When As4GaIn4Sb [R3m] is calculated with r²SCAN, the lattice constant a is 4.326 Å, the lattice constant c is 52.91 Å, the density is 5.521 g/cm³ and the mean distance to the nearest neighbour is 2.608 Å. We ran GGA-PBEsol on Al3GaIn3P7 [R3m] (ε_biax = -1% in the (0001) plane) and found that its calculated band gap is 1.02 eV. When Rb4NaAgLi2Te4 [I-42m] is calculated with optB86b-vdW (remark: doubtful: it includes the strain energy of another functional's geometry), the formation energy is -0.97 eV/atom. When CoLiSiZr [F-43m] is calculated with GGA-PBEsol, the formation energy is -0.64 eV/atom. When Ba3O8Rh2Sr [P-3m1] is calculated with HSE, the calculated band gap is 1.52 eV. We ran HSE on GeRh2SiSr [I4mm] and found that its calculated band gap is 0.00 eV. We ran PET-OMat-S (machine-learned potential) on HfIr4TiZn2 [I4mm] and found that its shear modulus (Hill average) is 68.88 GPa, its Young's modulus (Hill average) is 186.0 GPa, its highest zone-centre vibration of the computed cell is 299.5 cm⁻¹, its energy relative to the P4/mmm order with 100% unlike pairs is 39.65 meV/atom and its Poisson's ratio (Hill average) is 0.350. We ran r2SCAN+D3(BJ)-ATM+SOC on C4H5F3O3 [P-1] (under an applied pressure of 6 GPa) and found that its volume is 7.8 Å³/atom. When GdSbO4 [I41/a] is calculated with r²SCAN (remark: without LO-TO splitting), the highest zone-center phonon frequency is 733 cm-1. When KPSn [P6_3mc] is calculated with PET-MAD-S 1.6 (machine-learned potential), the elastic constant C44 is 18.92 GPa, the Poisson's ratio (Hill average) is 0.235, the longitudinal speed of sound in a polycrystal is 4.024 km/s, the transverse speed of sound in a polycrystal is 2.369 km/s and the elastic Debye temperature is 253.0 K. We ran MS-PBEl on F6Rb3Sb [R3] (remark: doubtful) and found that its hole mass (harmonic mean over directions) is 7.625 m_e. We ran GGA-PBEsol on AgGaZr [P-62m] and found that its bulk modulus is 125 GPa. We ran OFR2 on Se2W [P-3m1] (under an applied pressure of 8 GPa) (remark: doubtful: it includes the strain energy of another functional's geometry) and found that its enthalpy relative to the P-6m2 structure is 173.1 meV/atom. When Ga3Y [Pm-3m] (ε_biax = -2% in the (001) plane) is calculated with PET-MAD-S 1.6 (machine-learned potential) (remark: without LO-TO splitting), the highest zone-center phonon frequency is 209 cm-1. When MoNb2O8 [Cmm2] (under an applied pressure of 2.5 GPa) is calculated with MS-PBEl, the mean electron effective mass is 1.48 m_e. When Cs2TeAt6 [I4/m] (on the lattice of Rb2TeAt6) is calculated with GGA-PBEsol, the calculated smallest direct gap is 1.066 eV. We ran HSE on BaLaMn2S5 [P4/mmm] and found that its largest spin moment on one atom is 4.167 μB. When Rb2Sb2Sn [Ibam] is calculated with LDA, the volume is 40.4 Å³/atom. When ordered Mg0.25Hg0.75Se [Fmm2] is calculated with HSE, the calculated band gap is 0.78 eV. We ran SCAN+rVV10 on BaFeLaO6Ta [I-4] and found that its volume is 13.0 Å³/atom. When GaIn7S4Se4 [P3m1] (under an applied pressure of 0.5 GPa) is calculated with SCAN+rVV10, the hole mass (harmonic mean over directions) is 0.321 m_e. We ran r2SCAN+D3(BJ) on Cl2CuH4O2 [Pmna] (under an applied pressure of 2.5 GPa) (remark: doubtful) and found that its mean electron effective mass is 2.30 m_e. When 2H-AgAlO2 ([11-20], [1-100] shear strain component = +2.4%) is calculated with HSE, the calculated smallest direct gap is 4.176 eV, the energy relative to the unstrained cell is 2.314 meV/atom and the shear stress is 2.645 GPa. We ran TM on AuBa [Pnma] (remark: doubtful: it includes the strain energy of another functional's geometry) and found that its formation energy is -0.57 eV/atom.